Simulation summary

| compound | symmetry | method | shear modulus [GPa] | Young's modulus [GPa] | Poisson ratio | density [g/cm³] | hydrostatic bulk modulus [GPa] | universal anisotropy index | experiment |
|---|---|---|---|---|---|---|---|---|---|
| AlCa3Na3P4 | #186 | r²SCAN | 26.4 | 66.3 | 0.25 | 2.21 | 44.9 | 0.12 | AlCa3Na3P4 (phase not stated): density = 2.21 g/cm³ (200 K, hexagonal, X-ray density) |
| NiMgCa6 | #166 | r²SCAN | 6.5 | 17.4 | 0.35 | 1.83 | 19.5 | 4.1 | - |
| MgY2Se4 | #227 | r2SCAN+rVV10 | 20.7 | 55.5 | 0.34 | 4.42 | 58.1 | 0.55 | - |
| InPt2Ho | #194 | r²SCAN | 40.0 | 109 | 0.37 | 14 | 138 | 0.24 | - |
| magnesium cobalt sulfide | #227 | r²SCAN | 46.8 | 122 | 0.31 | 3.87 | 107 | 0.66 | - |
| Pt2V3Ti3 | #155 | r²SCAN | 95.8 | 245 | 0.28 | 9.66 | 184 | 0.04 | - |
| Re2Hg5O10 | #14 | r2SCAN+rVV10 | 13.5 | 36.6 | 0.36 | 8.77 | 37.8 | 3.0 | - |
| AgNiC2O6 | #15 | r2SCAN+U | 36.4 | 98.1 | 0.35 | 4.53 | 99.6 | 1.3 | - |
| La4Bi2AsSe | P2/m | r2SCAN+rVV10 | 35.8 | 90.2 | 0.26 | 7.23 | 62.6 | 1.5 | - |
| Zn3Rh2La2 | #12 | r²SCAN | 29.1 | 78.8 | 0.35 | 8.01 | 88.2 | 1.8 | - |
| AgMg3Ca4 | #123 | r²SCAN | 14.6 | 37.5 | 0.28 | 2.39 | 29.0 | 1.7 | - |
| BiBa4PO | #107 | r2SCAN+rVV10 | 19.2 | 49.4 | 0.28 | 5.53 | 38.2 | 0.13 | - |
| CuAg2GeS4 | #82 | r²SCAN | 17.7 | 49.0 | 0.38 | 4.81 | 69.6 | 1.3 | - |
| nickel monophosphide | #36 | r²SCAN | 78.9 | 205 | 0.30 | 6.08 | 173 | 0.20 | - |
| Y4C2As | #63 | r²SCAN | 64.3 | 158 | 0.23 | 5.28 | 97.4 | 0.17 | - |
| InLiF4 | #60 | r²SCAN | 37.3 | 95.7 | 0.28 | 4.75 | 72.5 | 0.59 | - |